Computed values

compound	space group	system	functional	remark	result
4H-SiC	P63mc	Li on C's site, 4H polytype, quasi-cubic (k) C site, charge +1, Li relaxed off the site, like an interstitial beside a vacancy, no free-carrier scattering, 1e20 defects/cm³	r²SCAN + T-matrix and Boltzmann transport	this method missed its lab check on dopants that give free carriers	mean phonon-defect scattering rate τ⁻¹ at 2 THz from the mass perturbation V_M alone 0.0023 ns⁻¹; mean phonon-defect scattering rate τ⁻¹ at 3 THz from the mass perturbation V_M alone 0.011 ns⁻¹; mean phonon-defect scattering rate τ⁻¹ at 4 THz from the mass perturbation V_M alone 0.036 ns⁻¹; mean phonon-defect scattering rate τ⁻¹ at 6 THz from the mass perturbation V_M alone 0.19 ns⁻¹; mean phonon-defect scattering rate τ⁻¹ at 8 THz from the mass perturbation V_M alone 0.71 ns⁻¹; mean phonon-defect scattering rate τ⁻¹ at 12 THz from the mass perturbation V_M alone 1.4 ns⁻¹
rhombohedral indium gallium zinc oxide (ZnInGaO4)	R3m, no. 160	Au dopant on an In site, ordered model, charge q = 0, n_def = 1×10²⁰ cm⁻³	HSE06 (partly with r²SCAN force constants) + T-matrix and Boltzmann transport	the same calculation in r2SCAN missed its lab check; the real, disordered material conducts heat much less well	mean phonon-defect scattering rate τ⁻¹ at 0.5 THz from the mass perturbation V_M alone 0.0079 ns⁻¹; mean phonon-defect scattering rate τ⁻¹ at 1 THz from the mass perturbation V_M alone 0.14 ns⁻¹; mean phonon-defect scattering rate τ⁻¹ at 1.5 THz from the mass perturbation V_M alone 0.99 ns⁻¹; mean phonon-defect scattering rate τ⁻¹ at 2 THz from the mass perturbation V_M alone 8.1 ns⁻¹; mean phonon-defect scattering rate τ⁻¹ at 3 THz from the mass perturbation V_M alone 17 ns⁻¹; mean phonon-defect scattering rate τ⁻¹ at 4 THz from the mass perturbation V_M alone 33 ns⁻¹
B4 zinc oxide	-	Br dopant on an O site, charge state +1, free-carrier scattering neglected, defect concentration 1 × 10²⁰ cm⁻³	PBEsol (partly with r²SCAN force constants) + T-matrix and Boltzmann transport	the same calculation in r2SCAN missed its lab check on dopants that give free carriers; the longest shear waves are probably too slow	mean phonon-defect scattering rate τ⁻¹ at 0.5 THz from the mass perturbation V_M alone 0.012 ns⁻¹; mean phonon-defect scattering rate τ⁻¹ at 1 THz from the mass perturbation V_M alone 0.19 ns⁻¹
wurtzite indium nitride	-	W dopant on an In site, charge state +3, free-carrier scattering neglected, defect concentration 1 × 10²⁰ cm⁻³	HSE06 (partly with r²SCAN force constants) + T-matrix and Boltzmann transport	the same calculation in r2SCAN missed its lab check on dopants that give free carriers; from a small supercell, whose images affect the defect strongly	mean phonon-defect scattering rate τ⁻¹ at 0.5 THz from the mass perturbation V_M alone 0.0067 ns⁻¹; mean phonon-defect scattering rate τ⁻¹ at 1 THz from the mass perturbation V_M alone 0.12 ns⁻¹; mean phonon-defect scattering rate τ⁻¹ at 1.5 THz from the mass perturbation V_M alone 0.82 ns⁻¹; mean phonon-defect scattering rate τ⁻¹ at 2 THz from the mass perturbation V_M alone 4.3 ns⁻¹; mean phonon-defect scattering rate τ⁻¹ at 3 THz from the mass perturbation V_M alone 22 ns⁻¹; mean phonon-defect scattering rate τ⁻¹ at 4 THz from the mass perturbation V_M alone 15 ns⁻¹
zinc-blende boron phosphide	-	La dopant on a B site, defect charge +1, spin moment 1 μ_B, off-site La configuration, n_def = 1×10²⁰ cm⁻³, scattering by free carriers excluded	r²SCAN + T-matrix and Boltzmann transport	this method missed its lab check on dopants that give free carriers; leaves out scattering by the defect's spin or reorientation; rough, as its electronic state depends on the k-points; rough, as an atom is too loosely held to be harmonic	mean phonon-defect scattering rate τ⁻¹ at 1.5 THz from the mass perturbation V_M alone 0.75 ns⁻¹; mean phonon-defect scattering rate τ⁻¹ at 2 THz from the mass perturbation V_M alone 3.0 ns⁻¹; mean phonon-defect scattering rate τ⁻¹ at 3 THz from the mass perturbation V_M alone 37 ns⁻¹; mean phonon-defect scattering rate τ⁻¹ at 4 THz from the mass perturbation V_M alone 570 ns⁻¹; mean phonon-defect scattering rate τ⁻¹ at 6 THz from the mass perturbation V_M alone 100 ns⁻¹; mean phonon-defect scattering rate τ⁻¹ at 8 THz from the mass perturbation V_M alone 73 ns⁻¹
sphalerite zinc telluride	-	As dopant on a Zn site, charge state +1, free-carrier scattering neglected, defect concentration 1 × 10²⁰ cm⁻³	HSE06 (partly with r²SCAN force constants) + T-matrix and Boltzmann transport	the same calculation in r2SCAN missed its lab check on dopants that give free carriers; from a small supercell, whose images affect the defect strongly	mean phonon-defect scattering rate τ⁻¹ at 0.5 THz from the mass perturbation V_M alone 0.00055 ns⁻¹; mean phonon-defect scattering rate τ⁻¹ at 1 THz from the mass perturbation V_M alone 0.017 ns⁻¹; mean phonon-defect scattering rate τ⁻¹ at 1.5 THz from the mass perturbation V_M alone 0.30 ns⁻¹; mean phonon-defect scattering rate τ⁻¹ at 2 THz from the mass perturbation V_M alone 0.48 ns⁻¹